{"formula": "CuBi", "sg": "P63/mmc", "xc": "PBEsol", "lattice constant a [angstrom]": 4.343, "lattice parameter c [angstrom]": 5.090, "density ρ [g/cm³]": 10.88, "mean nearest-neighbour distance [angstrom]": 2.679, "shortest interatomic distance [angstrom]": 2.545}